Calculated properties

We ran rev-vdW-DF2 on an ordered monolayer of the thiol C6H6S (R-SH → RS* + ½ H2, R = phenyl) on bare Cu(100) surface (4.51 molecules per nm², 2 per cell) (remark: not checked against measurements) and found that its surface work function prior to functionalisation is 4.81 eV.